First-principles data

| crystal | space group | case | theory | remark | result |
|---|---|---|---|---|---|
| LaPt2ZnSi | P4/nmm | neutral La vacancy, 30-atom cell | PBEsol | - | density of states within about 0.4 eV of the Fermi energy 0.617 states/eV per atom |
| BaO2F | R3m | S substituting for O (4-fold site), 1 in 16 | PBEsol | - | density of states within about 0.4 eV of the Fermi energy 0.611 states/eV per atom |
| A15 trivanadium silicide | - | substitutional Pb impurity at the Si site, with 12.5% lead | r2SCAN | - | cell parameter a 4.720 Å; average bond length at the dopant site (12 nearest neighbors) 2.767 Å; relative change in mean atomic volume 2.734 % |
| RaCrS2 | - | film with its surfaces parallel to the (001) planes, ≈9-Å-thick layer with the outermost S substituted by Te, indices in the ordered crystal's lattice basis | PBEsol | - | density of states within about 0.2 eV of the Fermi energy 0.153 states/eV per atom; spin polarization near EF 78.77 %; maximum local spin moment 3.367 μ_B |
| VPd2NiGe2 | No. 115 | - | optB88-vdW | doubtful: it includes the strain energy of another functional's geometry | formation energy per atom -0.16 eV per atom |
| Ba2NH (barium hydride nitride) | No. 160 | substitutional C impurity at the N site, substitution level 1/7 | PBEsol+SOC | - | total spin magnetic moment of the cell 0.990 μ_B; maximum local spin moment 0.315 μ_B; maximum magnitude of the site-projected orbital moment 0.001 μ_B |
| Fe (elemental iron) | No. 225 | (0 0 1) surface plane, 3.4 Å thick film | PBEsol | doubtful | maximum local spin moment 2.627 μ_B |
| In3Ga2Al3P8 | Pm | neutral P vacancy (site 4 of 8), 32-atom cell | TASK | doubtful: the moment doesn't fit the electron count, so bands are partly filled on this k-mesh | total spin magnetic moment of the cell 0.556 μ_B; maximum local spin moment 0.075 μ_B |
| Y5AgCu2 | No. 140 | neutral Cu self-interstitial, 32-atom supercell | r2SCAN | - | maximum host-atom displacement Δr_max 0.575 Å |
| CaRh2GeP | No. 107 | neutral P antisite on the Ge site, 25-atom supercell | vdW-DF-cx | - | density of states within about 0.4 eV of the Fermi energy 0.529 states/eV per atom |
| Cd5STe3Se | No. 8 | - | PET-MAD-S 1.6 (machine-learned potential) | - | Hill shear modulus 24.83 GPa; isotropic Young's modulus in the Voigt–Reuss–Hill (VRH) scheme 63.80 GPa; largest normal-mode wavenumber at the simulation cell's Brillouin-zone center 199.3 1/cm; polycrystalline Poisson's ratio ν (Hill average) 0.285; longitudinal wave velocity of the polycrystalline aggregate 3.472 km s⁻¹; S-wave velocity of the polycrystalline material 1.905 km s⁻¹ |
| AsNbO4 | No. 2 | neutral Cu interstitial, 36-atom supercell | HSE06+D3(BJ) | - | computed widest DOS gap near the Fermi level EF 2.667 eV; computed E_gap (HOMO-LUMO) 0.176 eV; total spin magnetic moment of the cell 1 μ_B; maximum local spin moment 0.289 μ_B |